Simulation summary

formula & space group & system & functional & remark & integrated spin magnetization in the atom's Voronoi volume [electrons] \\
\hline
diamond cubic Si & Fd-3m & C_i–Au_Si center, charge -2, spin 1/2, about Cs symmetry, nucleus: Si with 1 C at 1.86 Å, 3 Si at 2.30 to 2.49 Å and 1 Au at 2.42 Å, 1.86 Å from the atom with the most spin & DD-PBE0 on HSE06 geometries & another electronic state than HSE06's & 0.016 \\